DFT results

At the HSE12 level, the As_S defect (site 1 of 6) in NbWMoS6 in P3m1 (1 in 24) shows a density of states within about 0.4 eV of the Fermi level of 0.186 states/eV per atom. At the HISS level, HfV3Al2C2 in P3m1 shows a density of states within about 0.4 eV of the Fermi level of 0.363 states/eV per atom. At the GAM level, the Pt_Au defect in Pd3Au2In3 in P63/mcm (1 in 8) (remark: doubtful: this method may have relaxed the cell to another structure than the given one) shows a density of states within about 0.4 eV of the Fermi level of 0.381 states/eV per atom. At the GGA-PBEsol level, orthorhombic Mo2C shows a density of states within about 0.4 eV of the Fermi level of 0.563 states/eV per atom. According to BEEF-vdW, a neutral Mn-on-Y antisite defect in monoclinic MnYBaS4 in P21/m, #11 (28-atom supercell) has a density of states within about 0.4 eV of the Fermi level of 0.296 states/eV per atom, a spin polarisation near the Fermi level of 97.82 %, a net spin moment of the cell of 20 μB and a largest spin moment on one atom of 4.161 μB. According to HSE06, Ti2CoIr3 in Pmn21 (remark: doubtful: it relaxed to a cell whose proportions differ from the given one's by over 8%) has a density of states within about 0.4 eV of the Fermi level of 0.382 states/eV per atom. According to GGA-PBEsol, the Vac_Ge^× defect in LaAgAl4Ge2 in R-3m (32-atom cell) has a density of states within about 0.4 eV of the Fermi level of 0.297 states/eV per atom. At the r2SCAN+SOC level, the Sn_As defect in a sheet of Co2AsTe2 (1 in 7) shows a density of states within about 0.4 eV of the Fermi level of 0.492 states/eV per atom. At the r²SCAN level, the Vac_Mg^× defect in Mg2Pt5Au in Pbam (32-atom cell) shows a density of states within about 0.4 eV of the Fermi level of 0.751 states/eV per atom. According to GGA-PBEsol, the Eu_Ba defect (site 2 of 2) in hexagonal BaFeO3 (1 in 6) has a density of states within about 0.4 eV of the Fermi level of 0.527 states/eV per atom, a spin polarisation near the Fermi level of 15.70 %, a net spin moment of the cell of 25.96 μB and a largest spin moment on one atom of 6.453 μB. At the rVV10 level, the Se_Te defect in TaSiTe in P4/nmm (1 in 8) shows a density of states within about 0.4 eV of the Fermi level of 0.440 states/eV per atom. At the optB88-vdW level, the Pb_Pd defect in PdAl2 in Fm-3m (1 in 16) (remark: doubtful) shows a density of states within about 0.4 eV of the Fermi level of 0.340 states/eV per atom. According to WC, Ag2Pt2AlGa in Pm has a density of states within about 0.4 eV of the Fermi level of 0.261 states/eV per atom. According to r²SCAN, Hf5ZrC6 in P-3m1 has a density of states within about 0.4 eV of the Fermi level of 0.128 states/eV per atom. At the GGA-PBEsol level, MgZrPtPd in F-43m shows a density of states within about 0.4 eV of the Fermi level of 0.605 states/eV per atom. At the optB86b-vdW level, HfB12 in Fm-3m shows a density of states within about 0.4 eV of the Fermi level of 0.099 states/eV per atom.